crystal & symmetry & system & method & remark & energy of substitution [eV] \\
\hline
orthorhombic InS & - & beryllium on the sulfur site, 1 in every 16 substituted & PET-OMat-S (machine-learned potential) & - & 2.81 \\
GaCoFeHf & F$\bar{4}$3m & germanium on the gallium site, 1 in every 8 substituted & DFT-r2SCAN & - & 0.31 \\
Sc$_2$MgGeO$_6$ & R3 & yttrium on the scandium site (site 1 of 2), 1 in every 14 substituted & DFT-PBEsol & doubtful: the cell isn't fully relaxed & 0.27 \\
Ca8Sb5Te & I-4 & Pb substituting for Sb (site 1 of 2), 1 in 10 & BEEF-vdW & doubtful: it includes the strain energy of another functional's geometry & 1.51 \\